DFT results

DFT-PBE run on TiNbO4 (I-4m2), (100) surface, 3.9 Å film finished: surface energy = 0.49 J/m²
DFT-PBE run on chalcopyrite CuInS₂ (I4̄2d, no. 122), (1 1 0) face, 7.8 Å film (remark: doubtful: it includes the strain energy of another functional's geometry) finished: surface energy = 0.40 J/m²
MS2 run on monoclinic TeSe (C2, no. 5), (1 0 0) face, 22.3 Å film (remark: doubtful: it includes the strain energy of another functional's geometry) finished: surface energy = 0.44 J/m²
MACE-MPA-0 (machine-learned potential) run on 4H-Au, (0001) face, 16.8 Å film finished: surface energy = 0.66 J/m² [measured: Au (Fm-3m): mean surface energy 1.35 J/m² (solid-vapor)]
DFT-PBEsol run on BiSbSe3 (Cc), (010) surface, 11.2 Å film finished: surface energy = 0.16 J/m²
DFT-PBEsol run on orthorhombic InGaAlAs₃ (Imm2, no. 44), (0 1 0) face, 6.2 Å film (remark: doubtful: it includes the strain energy of another functional's geometry) finished: surface energy = 0.71 J/m²
DFT-PBEsol run on Cd3S2Se (Imm2), (010) surface, 18.8 Å film finished: surface energy = 0.43 J/m²
revPBE run on hexagonal Ge (P6₃/mmc, no. 194), (0001) face, 17.4 Å film (remark: doubtful: it includes the strain energy of another functional's geometry) finished: surface energy = 0.27 J/m² [measured: Ge (Fd-3m): surface energy 1.06 J/m² ({111} implied)]
r2SCAN+D3(BJ)-ATM run on B-phase VO₂, (0 0 1) face, 18.5 Å film (remark: doubtful: it includes the strain energy of another functional's geometry) finished: surface energy = 0.75 J/m²
MACE-MPA-0 (machine-learned potential) run on ZrPtSi2 (Pmn21), (100) surface, 8.1 Å film finished: surface energy = 1.21 J/m²
vdW-DF-cx run on La2Si3N4O3 (P-421m), (100) surface, 7.8 Å film (remark: doubtful: it includes the strain energy of another functional's geometry) finished: surface energy = 2.48 J/m²
SCAN run on beta-Sn₃N₄, (0001) face, 8.7 Å film (remark: doubtful: it includes the strain energy of another functional's geometry) finished: surface energy = 1.82 J/m²
DFT-PBEsol run on CoAuAgGa (P4mm), (110) surface, 6.1 Å film finished: surface energy = 1.27 J/m²
MACE-MPA-0 (machine-learned potential) run on tetragonal LiGaO₂ (P4/mmm, no. 123), (1 1 0) face, 6.4 Å film finished: surface energy = 0.34 J/m²
MACE-MPA-0+D3(BJ) (machine-learned potential) run on NaGeNO (Pca21), (100) surface, 11.2 Å film finished: surface energy = 1.22 J/m²
DFT-PBE run on trigonal PbSi₂Ge₃ (P3m1, no. 156), (112̄0) face, 8.3 Å film finished: surface energy = 0.71 J/m²